{"formula": "Ta₂NbNi", "sg": "P4/mmm, #123", "xc": "MACE-MPA-0 (machine-learned potential)", "polycrystalline shear modulus in the Voigt-Reuss-Hill approximation [GPa]": 43.71, "modulus of elasticity (Hill average) [GPa]": 122.2, "stiffness matrix element C11 [GPa]": 269.4, "stiffness matrix element C12 [GPa]": 188.1, "stiffness matrix element C13 [GPa]": 155.9, "stiffness matrix element C33 [GPa]": 255.7}
{"formula": "La₂NiGa₃", "sg": "Pmm2, #25", "xc": "PET-OMat-S (machine-learned potential)", "polycrystalline shear modulus in the Voigt-Reuss-Hill approximation [GPa]": 27.37, "modulus of elasticity (Hill average) [GPa]": 71.91, "isotropic Poisson ratio (VRH)": 0.314, "longitudinal wave speed cL in a polycrystal [km s⁻¹]": 3.883, "transverse sound velocity vt of the polycrystalline aggregate [km s⁻¹]": 2.023, "Debye temperature (elastic) [K]": 238.4}
{"formula": "ordered KLiSe₀.₇₅S₀.₂₅", "sg": "I4mm, #107", "xc": "GGA-PBEsol", "polycrystalline shear modulus in the Voigt-Reuss-Hill approximation [GPa]": 16.86, "modulus of elasticity (Hill average) [GPa]": 41.84, "ω_max(Γ) of the simulation cell [cm^-1]": 388.5, "formation energy referenced to the P4/nmm phases of KLiSe and KLiS [meV atom⁻¹]": 3.290, "isotropic Poisson ratio (VRH)": 0.241, "longitudinal wave speed cL in a polycrystal [km s⁻¹]": 4.268}
{"formula": "CaLuZn", "sg": "I4mm, #107", "xc": "SevenNet-l3i5 (machine-learned potential)", "polycrystalline shear modulus in the Voigt-Reuss-Hill approximation [GPa]": 17.17, "modulus of elasticity (Hill average) [GPa]": 43.89, "stiffness matrix element C11 [GPa]": 57.69, "stiffness matrix element C12 [GPa]": 24.35, "stiffness matrix element C13 [GPa]": 22.73, "stiffness matrix element C33 [GPa]": 44.46}